Simulation summary

crystal & case & method & remark & result \\
\hline
dissociation of adsorbed Ti(NH₃)Br₂ into adsorbed Ti(NH₃)Br and Br on the N/Ti-terminated TiN(100) surface & - & harmonic transition-state theory on RPBE//rev-vdW-DF2 & a lower minimum than the products' lies just after the saddle & log10 of the backward rate constant in s⁻¹ (300 °C, per site at unit coverages) 13.0 \\
reaction Co(acac)2* → Co(CH3C(O)CHC(CH2)O)(acac)* + H* on Si-terminated CoSi2(111) & acac: acetylacetonate & harmonic transition-state theory on RPBE//rev-vdW-DF2 & - & log10 of the backward rate constant in s⁻¹ (300 °C, per site at unit coverages) 4.8; log10 of the reaction probability per collision from the gas (300 °C) -15.1 \\
H-transfer step NH₃(ad) + hfac(ad) → NH₂(ad) + hfacH(ad) on the (211) facet of Ir & Hhfac: hexafluoroacetylacetone (enol), hfac: hexafluoroacetylacetonate & harmonic transition-state theory on optB88-vdW//rev-vdW-DF2 & the same calculation in rev-vdW-DF2 missed its lab check on barriers & log10 of the backward rate constant in s⁻¹ (300 °C, per site at unit coverages) 2.4 \\
the reaction Ti(CH3CH(CH2)CH3)(CH3)Cl2* → Ti(CH3)Cl2* + CH3CH(CH2)CH3* on Al-terminated Al3Ti(110) & - & harmonic transition-state theory on r2SCAN+rVV10//rev-vdW-DF2 & the same calculation in rev-vdW-DF2 missed its lab check on barriers; may include the slab's own magnetism & log10 of the backward rate constant in s⁻¹ (300 °C, per site at unit coverages) 9.8 \\
reaction NiCp(NO)* + O* → Ni(cyclo[CCHCHCHCH])(NO)* + OH* on Ni(111) & - & harmonic transition-state theory on rev-vdW-DF2 & this method missed its lab check on barriers; a ligand is bound by another atom than usual & log10 of the backward rate constant in s⁻¹ (300 °C, per site at unit coverages) 0.2 \\
reaction MoH2(Cp)* → MoH2* + (Cp)* on Si-terminated tetragonal MoSi2(112) & - & harmonic transition-state theory on rev-vdW-DF2 & this method missed its lab check on barriers; the surface itself rearranges; a much lower path may exist; the saddle is mainly another motion than the bond's breaking & log10 of the backward rate constant in s⁻¹ (300 °C, per site at unit coverages) 5.8 \\
the reaction SiH3I* → SiH3* + I* on Si-terminated TaSi2(10-12) & - & harmonic transition-state theory on r2SCAN+rVV10//rev-vdW-DF2 & the same calculation in rev-vdW-DF2 missed its lab check on barriers; the surface itself rearranges; it probably has a faster way to split; the saddle is mainly another motion than the bond's breaking & log10 of the backward rate constant in s⁻¹ (300 °C, per site at unit coverages) -1.4 \\
the reaction Ta(NH)I3* → Ta(NH)I2* + I* on N-terminated ε-TaN(10-11) & - & harmonic transition-state theory on optB88-vdW//rev-vdW-DF2 & the same calculation in rev-vdW-DF2 missed its lab check on barriers; an earlier saddle may be higher; a reactant or product has no intact minimum & log10 of the backward rate constant in s⁻¹ (300 °C, per site at unit coverages) 5.6 \\
reaction chd* → cyclo[CH2CHCHCHCHCH]* + H* on Si-terminated TiSi(210) (axes b < c < a) & chd: 1,3-cyclohexadiene & harmonic transition-state theory on RPBE//rev-vdW-DF2 & - & log10 of the backward rate constant in s⁻¹ (300 °C, per site at unit coverages) 10.8; log10 of the reaction probability per collision from the gas (300 °C) -12.6 \\
reaction Ti(CH3)* + H* → Ti* + CH4* on Al-terminated γ-TiAl(110) & - & harmonic transition-state theory on RPBE//rev-vdW-DF2 & the saddle is only one stage's, and another may be higher; DFT didn't follow the whole path & log10 of the backward rate constant in s⁻¹ (300 °C, per site at unit coverages) 7.1 \\
the reaction SiH2SiH2* → 2 SiH2* on Si-terminated NbSi2(10-12) & - & harmonic transition-state theory on r2SCAN+rVV10//rev-vdW-DF2 & the same calculation in rev-vdW-DF2 missed its lab check on barriers & log10 of the backward rate constant in s⁻¹ (300 °C, per site at unit coverages) 9.1 \\
elementary step CH₃CH(CH₂)NC(CH₂)NC(CH₃)CH₃* → CH₃CH(CH₂)NC(CH₂)N* + CH₃CCH₃* on NiSi(111) with mixed Ni/Si termination & - & harmonic transition-state theory on r2SCAN+rVV10//rev-vdW-DF2 & the same calculation in rev-vdW-DF2 missed its lab check on barriers & log10 of the backward rate constant in s⁻¹ (300 °C, per site at unit coverages) 1.4 \\
the reaction SiHI2* → SiI2* + H* on Si-terminated tetragonal WSi2(112) & - & harmonic transition-state theory on rev-vdW-DF2 & this method missed its lab check on barriers; a pose with a barely broken bond is lower; no saddle, as the path falls straight to the products & log10 of the backward rate constant in s⁻¹ (300 °C, per site at unit coverages) 6.3 \\
elementary step AlH(CH₃)₂Cl* → AlH(CH₃)Cl* + CH₃* on RhAl(110) with mixed Al/Rh termination & - & harmonic transition-state theory on r2SCAN+rVV10//rev-vdW-DF2 & the same calculation in rev-vdW-DF2 missed its lab check on barriers; only an estimate, as no saddle converged & log10 of the backward rate constant in s⁻¹ (300 °C, per site at unit coverages) 10.9 \\
the reaction SiOCH(CH2N(CH3)2)(CH3)* → dmap* + Si* on Ni-terminated δ-Ni2Si(100) (axes b < a < c) & dmap: 1-dimethylamino-2-propoxide & harmonic transition-state theory on r2SCAN+rVV10//rev-vdW-DF2 & the same calculation in rev-vdW-DF2 missed its lab check on barriers; the surface itself rearranges; the saddle has no imaginary mode on a rigid slab & log10 of the backward rate constant in s⁻¹ (300 °C, per site at unit coverages) 5.9 \\
the reaction TiF4* + Si* → TiF3* + SiF* on Si-terminated C49-TiSi2(021) (axes a < c < b) & - & harmonic transition-state theory on optB88-vdW//rev-vdW-DF2 & the same calculation in rev-vdW-DF2 missed its lab check on barriers; the surface itself rearranges; DFT didn't follow the whole path & log10 of the backward rate constant in s⁻¹ (300 °C, per site at unit coverages) 2.5 \\